Calculated properties

Task: estimate the B1WC result for CdZn₃Si₂O₈ [Imm2].
Answer: calculated largest Eg near the Fermi energy 3.160 eV and calculated energy separation between the highest filled and lowest empty states 3.160 eV

Task: estimate the r²SCAN result for the (010) face of TiMo₃ [Cmmm] (6.7 Å thick layer).
Answer: mean density of states in a window of roughly ±0.2 eV centred on EF 1.244 states/eV per atom

Task: estimate the HISS result for PdAg₃ [P6₃/mmc].
Answer: calculated energy band gap 0.00 eV

Q: What does HSE06 give for O substituting for N (site 2 of 5) in Sc7InN8 [Pmmm] (1 in 16)?
A: The calculated largest Eg near the Fermi energy is 1.277 eV and the calculated energy separation between the highest filled and lowest empty states is 0.000 eV.

Task: estimate the r²SCAN+rVV10 result for a neutral Ge vacancy (site 1 of 2) in ScGe2TaO8 [I-4m2] (24-atom cell).
Answer: net spin magnetic moment per cell 4 μB

Q: What does PBEsol give for Nb₈ReN₉ [Cm] (pair in the middle configuration) (remark: doubtful: the cell, or its vacuum, may be too small for this result)?
A: The energy of the pair relative to the two isolated defects is 0.202 eV.

Q: What does PBEsol give for vanadium-site tantalum in VWSn [I4/mmm] (on 1 of 10 sublattice sites)?
A: The mean density of states in a window of roughly ±0.4 eV centred on EF is 0.838 states/eV per atom.

Q: What does HSEsol give for the (001) face of Rh₈Sn [I4/mmm] (5.8 Å thick layer) (remark: doubtful: the k-mesh, or the interpolation on it, may be too coarse)?
A: The mean density of states in a window of roughly ±0.2 eV centred on EF is 0.977 states/eV per atom.

Task: estimate the r²SCAN result for Al₅P₂Sb₃ [I-4m2].
Answer: unit-cell edge length a 4.167 Å and unit-cell parameter c 29.47 Å

Task: estimate the r²SCAN result for the (11-20) face of V₄N₂PAs [P-6m2] (7.5 Å thick layer).
Answer: mean distance to the closest neighbouring atom 2.071 Å, extent of the slab's atomic coordinates along the surface normal 7.136 Å and closest atom–atom distance 1.903 Å

Task: estimate the PBEsol result for Ti8Ir2Ga [C2/m].
Answer: Debye temperature from elastic constants 351.4 K

Task: estimate the r²SCAN+rVV10+SOC result for a neutral S-on-Se antisite (site 7 of 7) in Ti2Sn2SSe7 [P3m1] (36-atom cell, from the pure elements) (remark: doubtful: it includes the strain energy of another functional's geometry).
Answer: ΔEf -0.28 eV

Q: What does HSE06 give for a slab cut parallel to the (110) plane of Ba₂CaTeO₆ (slab thickness of about 12 Å)?
A: The conduction band minimum below the vacuum level is 2.53 eV.

Q: What does HSE06 give for the (11-20) face of In₅AsSb₄ [R-3m] (6.3 Å thick layer) (remark: doubtful: it includes the strain energy of another functional's geometry)?
A: The E_surf is 0.41 J/m2.

Task: estimate the r²SCAN result for neutral interstitial lanthanum in La₃FeGa₃Ge₂ [P31m] (calculated in a cell of 27 atoms).
Answer: mean density of states in a window of roughly ±0.4 eV centred on EF 0.485 states/eV per atom

Task: estimate the HSE06 result for the (010) face of NbCo₆Al₅ [Cmmm] (18.3 Å thick layer).
Answer: calculated energy band gap 0.00 eV